Simulation summary

crystal & system & theory & remark & share of the named motion in the band [%] \\
\hline
SiO2(101) (α-cristobalite, 4.9 single silanols/nm²) & band of the rock of SiH3 bonded to O (2 modes per cell) at the reacting site after the step O-H* + SiH3(NiPr2) → O-SiH3* + HNiPr2, 1.6 nm² cell & r²SCAN+rVV10 & the product may have lower forms; less sure, as it couples to atoms that were held & 65 \\
β-Si3N4(0001) surface terminated with 6.0 NH2 and 6.0 NH per nm² & band of the twist of NH2 bonded to Hf and Si (mixed with the wag of NH2 bonded to Hf and Si; 2 modes per cell) at the reacting site before the step N-H* + N-HfCl3* → (N)2HfCl2* + HCl (earlier: HfCl4 binds at N-H and loses Cl as HCl), 1.5 nm² cell & r²SCAN+rVV10 & - & 67 \\